DFT results

- ordered Ga0.25Al0.75P (P-43m, cubic), vanadium substituting for Al, ordered alloy: DD-RSH-CAM (remark: this method missed its lab check) maximum stable charge state, q_max 0.00 e, q_min (lowest stable charge state) -1 e
- inverse spinel Zn2SnO4 (P4_122, tetragonal), Ag interstitial defect: DFT-HSE06 (remark: a lower state may be missing; the guest may have taken a host atom's site; this method missed its lab check) maximum stable charge state, q_max 3 e